scalar-relativistic MP2 run on isolated neutral Ga–Br atom pair, most stable electronic state found, E = 0 for the dissociated atoms (remark: not checked against measurements) finished: interaction energy (0.35 Å apart) = 4752.1 eV, interaction energy (0.4 Å apart) = 3305.9 eV, interaction energy (0.45 Å apart) = 2375.8 eV, interaction energy (0.5 Å apart) = 1729.6 eV, interaction energy (0.6 Å apart) = 977.8 eV, interaction energy (0.7 Å apart) = 556.7 eV
scalar-relativistic Hartree-Fock run on an isolated pair of neutral Ca and Zn atoms, lowest electronic state found, relative to the separate atoms (remark: not checked against measurements) finished: interaction energy (0.2 Å apart) = 11117.8 eV, interaction energy (0.25 Å apart) = 6787.0 eV, interaction energy (0.3 Å apart) = 4367.3 eV, interaction energy (0.35 Å apart) = 2963.4 eV, interaction energy (0.4 Å apart) = 2107.4 eV, interaction energy (0.45 Å apart) = 1547.3 eV
scalar-relativistic LDA run on an isolated pair of neutral Ar and Ti atoms, lowest electronic state found, relative to the separate atoms (remark: not checked against measurements) finished: interaction energy (3 Å apart) = -0.119 eV
scalar-relativistic MP2 run on isolated neutral S–Sc atom pair, most stable electronic state found, E = 0 for the dissociated atoms (remark: not checked against measurements) finished: interaction energy (0.45 Å apart) = 1017.6 eV, interaction energy (0.5 Å apart) = 765.1 eV, interaction energy (0.6 Å apart) = 463.6 eV, interaction energy (0.7 Å apart) = 300.8 eV, interaction energy (0.8 Å apart) = 192.7 eV, interaction energy (0.9 Å apart) = 120.0 eV
scalar-relativistic Hartree-Fock run on an isolated pair of neutral Cu and Y atoms, lowest electronic state found, relative to the separate atoms (remark: not checked against measurements) finished: interaction energy (1.2 Å apart) = 47.16 eV, interaction energy (1.3 Å apart) = 30.70 eV, interaction energy (1.4 Å apart) = 20.28 eV, interaction energy (1.5 Å apart) = 13.68 eV, interaction energy (1.6 Å apart) = 9.453 eV, interaction energy (1.8 Å apart) = 4.866 eV
scalar-relativistic ωB97M-V run on isolated neutral Na–P atom pair, most stable electronic state found, E = 0 for the dissociated atoms (remark: not checked against measurements) finished: interaction energy (1.4 Å apart) = 9.790 eV, interaction energy (1.5 Å apart) = 7.108 eV, interaction energy (1.6 Å apart) = 5.159 eV, interaction energy (1.8 Å apart) = 2.173 eV, interaction energy (2 Å apart) = 0.347 eV, interaction energy (2.2 Å apart) = -0.783 eV
scalar-relativistic PBE0 run on isolated neutral C–Sn atom pair, most stable electronic state found, E = 0 for the dissociated atoms (remark: not checked against measurements) finished: interaction energy (0.45 Å apart) = 862.3 eV, interaction energy (0.5 Å apart) = 643.3 eV, interaction energy (0.6 Å apart) = 361.7 eV, interaction energy (0.7 Å apart) = 209.4 eV, interaction energy (0.8 Å apart) = 125.9 eV, interaction energy (0.9 Å apart) = 78.00 eV
scalar-relativistic LDA run on isolated neutral Zr–Mo atom pair, most stable electronic state found, E = 0 for the dissociated atoms (remark: not checked against measurements) finished: interaction energy (0.3 Å apart) = 10136.9 eV, interaction energy (0.35 Å apart) = 6843.3 eV, interaction energy (0.4 Å apart) = 4872.2 eV, interaction energy (0.45 Å apart) = 3432.5 eV, interaction energy (0.5 Å apart) = 2455.3 eV, interaction energy (0.6 Å apart) = 1363.6 eV
scalar-relativistic MP2 run on isolated neutral Be–Na atom pair, most stable electronic state found, E = 0 for the dissociated atoms (remark: not checked against measurements) finished: interaction energy (0.05 Å apart) = 9151.1 eV, interaction energy (0.07 Å apart) = 5875.3 eV, interaction energy (0.1 Å apart) = 3534.3 eV, interaction energy (0.125 Å apart) = 2495.5 eV, interaction energy (0.15 Å apart) = 1837.4 eV, interaction energy (0.2 Å apart) = 1088.8 eV
scalar-relativistic CCSD(T) run on isolated neutral Ti–Au atom pair, most stable electronic state found, E = 0 for the dissociated atoms (remark: not checked against measurements) finished: interaction energy (1 Å apart) = 157.2 eV, interaction energy (1.1 Å apart) = 98.98 eV, interaction energy (1.2 Å apart) = 62.84 eV, interaction energy (1.3 Å apart) = 40.18 eV, interaction energy (1.4 Å apart) = 25.53 eV, interaction energy (1.5 Å apart) = 16.12 eV
scalar-relativistic Hartree-Fock run on isolated neutral Mn–Te atom pair, most stable electronic state found, E = 0 for the dissociated atoms (remark: not checked against measurements) finished: interaction energy (0.3 Å apart) = 8226.4 eV, interaction energy (0.35 Å apart) = 5561.3 eV, interaction energy (0.4 Å apart) = 3904.5 eV, interaction energy (0.45 Å apart) = 2828.5 eV, interaction energy (0.5 Å apart) = 2058.2 eV, interaction energy (0.6 Å apart) = 1109.6 eV
scalar-relativistic MP2 run on isolated neutral F–Tc atom pair, most stable electronic state found, E = 0 for the dissociated atoms (remark: not checked against measurements; less sure, as one determinant describes the pair poorly) finished: interaction energy (1.6 Å apart) = -2.761 eV